At the DFT-PBEsol level, the (110) facet of intermetallic Ca₅PdAu₄ (P4/mmm) (7.5 Å film) shows a work function of 3.0 eV.
At the DFT (r2SCAN) level, the (110) facet of indium gallium telluride (In₃Ga₂Te₅) (I4/mmm) (12.1 Å film) shows a surface energy per unit area of 0.2 J/m².